Computed values

a hydrogen-like model (on r2SCAN+rVV10's band mass) gives interstitial hydrogen in Sr<sub>3</sub>PdAs<sub>2</sub> (space group Pnma) (remark: a hydrogen-like estimate) an ionization energy of the deepest defect level, measured from the nearer band edge of 0.02 eV and a defect acceptor level above the valence band edge of 0.02 eV.
r2SCAN, against HSE06's band edges gives interstitial nickel in rock-salt barium oxide an ionization energy of the deepest defect level, measured from the nearer band edge of 1.50 eV.
r2SCAN+rVV10, against HSE06's band edges predicts that interstitial hydrogen in SrSCl (space group Immm) has an ionization energy of the deepest defect level, measured from the nearer band edge of 1.43 eV, a donor transition level below the conduction band minimum of 1.78 eV, a defect acceptor level above the valence band edge of 1.69 eV and a defect formation energy of interstitial hydrogen in the +1 charge state for E<sub>F</sub> at the top of the valence band of 0.41 eV.
r2SCAN, against HSE06's band edges gives magnesium incorporated on the aluminum sublattice in Ga<sub>2</sub>Al<sub>4</sub>O<sub>8</sub>(O<sub>2</sub>) (space group Pnnm) an ionization energy of the deepest defect level, measured from the nearer band edge of 1.88 eV and an E<sub>A</sub> − E<sub>V</sub> of the dopant of 1.88 eV.
a hydrogen-like model (on r2SCAN's band mass) predicts that phosphorus incorporated on the sulfur sublattice in AgAl<sub>5</sub>S<sub>8</sub> (space group F-43m) (remark: a hydrogen-like estimate) has an ionization energy of the deepest defect level, measured from the nearer band edge of 0.12 eV and an E<sub>A</sub> − E<sub>V</sub> of the dopant of 0.12 eV.
r2SCAN+rVV10, against HSE06's band edges gives interstitial hydrogen in Cu<sub>2</sub>HfTe<sub>3</sub> (space group C2/m) an ionization energy of the deepest defect level, measured from the nearer band edge of 0.13 eV, a donor transition level below the conduction band minimum of 0.46 eV, a defect acceptor level above the valence band edge of 0.13 eV and a defect formation energy of interstitial hydrogen in the +1 charge state for E<sub>F</sub> at the top of the valence band of 1.66 eV.
a hydrogen-like model (on r2SCAN's band mass) gives interstitial zinc in LN-type zinc metastannate (remark: a hydrogen-like estimate) an ionization energy of the deepest defect level, measured from the nearer band edge of 0.05 eV.
r2SCAN, against HSE06's band edges predicts that interstitial aluminum in zinc orthotitanate (space group Imma) has an ionization energy of the deepest defect level, measured from the nearer band edge of 0.48 eV.
r2SCAN, against HSE06's band edges predicts that interstitial silver in In<sub>3</sub>GaO<sub>6</sub> (space group R-3) has an ionization energy of the deepest defect level, measured from the nearer band edge of 0.93 eV.
a hydrogen-like model (on r2SCAN+rVV10's band mass) gives interstitial hydrogen in titanium disulfide (space group R-3m) (remark: a hydrogen-like estimate) an ionization energy of the deepest defect level, measured from the nearer band edge of 0.00 eV and a donor transition level below the conduction band minimum of 0.00 eV.
r2SCAN, against HSE06's band edges predicts that interstitial magnesium in ilmenite-type zinc metatitanate (space group R-3) has an ionization energy of the deepest defect level, measured from the nearer band edge of 0.90 eV.
r2SCAN, against HSE06's band edges gives interstitial magnesium in platinum(II) sulfide (space group P4<sub>2</sub>/m) an ionization energy of the deepest defect level, measured from the nearer band edge of 0.08 eV.
r2SCAN, against HSE06's band edges gives lithium incorporated on the bismuth sublattice in Bi<sub>24</sub>V<sub>2</sub>O<sub>41</sub> (space group P222) an ionization energy of the deepest defect level, measured from the nearer band edge of 0.69 eV, a defect emission peak energy of 1.35 eV and a classical capture barrier of 0.56 eV.
r2SCAN+rVV10, against HSE06's band edges predicts that interstitial H in hexagonal GeSb4Te7 (space group P-3m1) has an ionization energy of the deepest defect level, measured from the nearer band edge of 0.22 eV, a donor transition level below the conduction band minimum of 0.22 eV, a defect acceptor level above the valence band edge of 0.29 eV and a defect formation energy of interstitial hydrogen in the +1 charge state for E<sub>F</sub> at the top of the valence band of 1.53 eV.
r2SCAN+rVV10, against HSE06's band edges gives B on C's site in C2H6P2S6 (space group P21/c) an ionization energy of the deepest defect level, measured from the nearer band edge of 1.27 eV, a donor transition level below the conduction band minimum of 1.71 eV and an E<sub>A</sub> − E<sub>V</sub> of the dopant of 1.27 eV.
r2SCAN+rVV10, against HSE06's band edges predicts that arsenic incorporated on the selenium sublattice in Zn<sub>2</sub>TeSe (space group P-4m2) has an ionization energy of the deepest defect level, measured from the nearer band edge of 0.34 eV and an E<sub>A</sub> − E<sub>V</sub> of the dopant of 0.34 eV.
a hydrogen-like model (on r2SCAN+rVV10's band mass) gives antimony incorporated on the tellurium sublattice in GeAs<sub>4</sub>Te<sub>7</sub> (space group P-3m1) (remark: a hydrogen-like estimate) an ionization energy of the deepest defect level, measured from the nearer band edge of 0.00 eV and an antimony acceptor ionization energy of 0.00 eV.
r2SCAN, against HSE06's band edges predicts that interstitial fluorine in CaSi<sub>2</sub>O<sub>5</sub> (space group P-1) has an ionization energy of the deepest defect level, measured from the nearer band edge of 2.29 eV and a defect acceptor level above the valence band edge of 2.29 eV.
r2SCAN+rVV10, against HSE06's band edges gives arsenic incorporated on the selenium sublattice in HgCd<sub>2</sub>Se<sub>3</sub> (space group Cc) an ionization energy of the deepest defect level, measured from the nearer band edge of 0.24 eV, a donor transition level below the conduction band minimum of 0.69 eV, a defect acceptor level above the valence band edge of 0.24 eV, a classical capture barrier of 0.84 eV and a peak position of the acceptor luminescence band of 0.64 eV.
r2SCAN, against HSE06's band edges predicts that interstitial Ga in In4GeSe4 (space group Pa-3) has an ionization energy of the deepest defect level, measured from the nearer band edge of 0.72 eV.
r2SCAN+rVV10, against HSE06's band edges gives interstitial hydrogen in carbon dioxide phase I an ionization energy of the deepest defect level, measured from the nearer band edge of 3.87 eV, a donor transition level below the conduction band minimum of 4.87 eV, a defect acceptor level above the valence band edge of 5.35 eV and a defect formation energy of interstitial hydrogen in the +1 charge state for E<sub>F</sub> at the top of the valence band of -1.22 eV.
a hydrogen-like model (on r2SCAN+rVV10's band mass) gives Sb on Se's site in Ge2As2Se5 (space group P-3m1) (remark: a hydrogen-like estimate) an ionization energy of the deepest defect level, measured from the nearer band edge of 0.00 eV and an antimony acceptor ionization energy of 0.00 eV.
r2SCAN, against HSE06's band edges predicts that interstitial copper in ZrSnO<sub>4</sub> (space group Cmmm) has an ionization energy of the deepest defect level, measured from the nearer band edge of 1.54 eV.
r2SCAN, against HSE06's band edges predicts that interstitial magnesium in Y<sub>3</sub>AlO<sub>6</sub> (space group Cmc2<sub>1</sub>) has an ionization energy of the deepest defect level, measured from the nearer band edge of 1.51 eV.